formula	case	method	remark	computed band gap of the undoped host [eV]
cubic SiC (3C, F-43m) doped with 4.5×10²⁰ cm⁻³ Bi (0.926% of the Si sites)	periodic array of neutral dopants, at the undoped r2SCAN lattice, no spin-orbit coupling	LAK on r2SCAN geometries	not checked against measurements	2.135